An O atom (of a hydroxyl; neighbours Ga at 1.93 Å (which has 4 O), In at 2.15 Å (5 O), In at 2.52 Å (6 O); H at 0.996 Å; 1.0 Å from the defect) at an O vacancy holding two H (charge +2; as one H on metal and a hydroxyl; the missing O was bonded to 3 In and 1 Ga; nearest metals In at 2.1 Å, In at 2.2 Å, Ga at 2.4 Å, In at 2.4 Å and Ga at 3.7 Å) in amorphous In-Ga-Zn-O (In:Ga:Zn = 3:2:1) was studied in r2SCAN ΔSCF (remark: a learned potential made the glass; without the cell's charged background, about 0.2 eV higher per unit of positive charge), where its O 1s core-level binding energy shift relative to the O average in the defect-free film equals 1.50 eV.
Within r2SCAN+rVV10, a C atom (bonded to 3 H and C; one of 4 alike) of intact adsorbed SiH2(NEt2)2 on MgO(100) (clean surface) (θ = 0.57 nm⁻²) is found to have a bond length d(C-H) of 1.09 Å, a carbon–carbon bond length of 1.52 Å and a z − z(top heavy atom of the adsorbate-free surface) of 4.5 Å.
the elementary step SiH3N(CH3)2* → N(CH3)2* + SiH3* on the Si-terminated tetragonal MoSi2(112) slab bearing 16.9 additional Si adatoms per nm² (periodic surface cell of 1.24 square nanometres) was studied in r2SCAN+rVV10//rev-vdW-DF2 (remark: the same calculation in rev-vdW-DF2 missed its lab check on clean surfaces' barriers; the surface itself rearranges; the layer has a lower arrangement that the search missed; the layer rearranges into a lower form than its reference), where its activation energy from the adsorbed reactant equals 0.48 eV.
α-Ga2O3 (R-3c) with Sb at 3.12% of the Ga positions and a dopant density of 1.3 × 10²¹ /cm³ (neutral dopants in a periodic supercell, undoped r2SCAN lattice parameters, without SOC) was studied in HSE06 on r2SCAN geometries (remark: not checked against measurements), where its calculated mean position of the Sb s gap level above E_VBM equals 2.89 eV, its calculated lowest energy of the Sb-derived s level in the gap, relative to the valence band maximum equals 2.77 eV, its calculated energy of the top of the Sb s gap level above Ev equals 2.94 eV, its Sb s defect-level occupancy in the gap equals 100 % and its Sb s gap level, fraction on Sb equals 36 %.
Ag diffusion by exchange with a vacancy in rhodium silicide (RhSi) (Pnma) (Si sublattice, paired with V_Si, lattice parameters b < a < c) was studied in RPBE on r2SCAN geometries (remark: not checked against measurements; activation energies built on it missed their lab check), where its migration energy along [010] equals 0.86 eV, its upper bound on the 3D migration barrier equals 1.90 eV and its maximum saddle-point energy of the dopant-moving jumps, with the lowest dopant–vacancy pair as zero equals 0.20 eV.
rutile GeO2 (P42/mnm) with Sn on 6.25% of the Ge sites (2.2×10²¹ cm⁻³) (periodic array of neutral dopants, at the undoped r2SCAN lattice, no spin-orbit coupling) was studied in HSE06 on r2SCAN geometries (remark: not checked against measurements), where its folding-corrected conduction band slope dE/dk relative to the undoped band's, at the energy one electron per dopant would fill up to equals 1, its conduction-band unfolding weight at the nominal Fermi energy for one electron per impurity equals 98 %, its Sn-projected weight of the conduction band at the EF expected for one electron per dopant equals 2.5 % and its replaced-atom character of the undoped conduction band at the energy corresponding to a filling of one electron per dopant equals 3.4 %.
Within r²SCAN, the complex formed by a Ca atom occupying a La lattice site and the H interstitial in rhombohedral LAO (charge 0, C1 symmetry, local vibrational mode: the highest of 3, mainly a stretch of O-H) is found to have a KE(defect H)/KE(mode) of 0.94, a normalized kinetic energy distribution (KED) weight in the mode for a neighboring O atom 0.99 Å away from the defect's H of 0.06 and a tilt of the defect H atom's oscillation direction away from the c-axis of 42 deg.
N on the B site in c-boron nitride (charge -1, spin 1/2, about Cs symmetry, nucleus: B with 4 N at 1.54 to 1.56 Å, 4.23 Å from the atom with the most spin, mean of 2 alike) was studied in HSE06 (remark: in a test radical the isotropic part was over 25% off the all-electron value), where its ¹¹B isotropic HFCC equals 3.17 MHz and its A_dip(¹¹B) (A∥ = A_iso + 2A_dip) equals 0.96 MHz.
The band of the antisymmetric Mo-Cl stretch of Cl bonded to Mo (one mode per cell) at the reacting site before the step O-MoCl4* + BEt3 → O-MoEtCl3* + BEt2Cl (earlier: MoCl5 binds at O-H and loses Cl as HCl) on SiO2(101) (α-cristobalite, 4.9 single silanols/nm²) (slab model with a cell area of 1.6 nm²) was studied in PBEsol, where its mean bond distance of the stretching bonds equals 2.236 Å.
Within rev-vdW-DF2, H in place of one Si atom 0.5 Å below the Si/Ti-terminated C54-TiSi2(131) surface (axes a < b < c, H sits at the side of the vacancy, whose formation is included) is found to have a H height above the topmost atoms of the clean surface of 0.58 Å, a shift of H from its lattice site of 2.24 Å, a H–Si nearest-neighbour distance of 1.63 Å, a H–Ti nearest-neighbour distance of 1.94 Å, a q_Bader(H) of -0.61 e and a max. host atom displacement of 0.17 Å.
A Si atom (bonded to O and 3 C) of intact adsorbed SiMe3(OH) on bare Rh(111) surface (θ = 1.01 nm⁻²) was studied in PBEsol ΔSCF on r2SCAN+rVV10 geometries (remark: its lab check passed, but had no case like this; the hole is probably overscreened in this small cell), where its Si 2p3/2 binding energy (referenced to the Fermi level, calibrated to one measured line) equals 100.92 eV.
Within r2SCAN+rVV10, polar orthorhombic (Pca21) HfO2 with Gd on 6.25% of the cation sites and compensating vacancies on 1.56% of the O sites (Hf30Gd2O63 SQS supercell, one configuration, matched to the polar phase's (001) plane at +3% biaxial strain, own lowest-energy orientation) is found to have a mean atomic charge of Gd from Bader analysis of 2.21 e, a mean atomic charge of Hf from Bader analysis of 2.73 e and a mean atomic charge of O from Bader analysis of -1.37 e.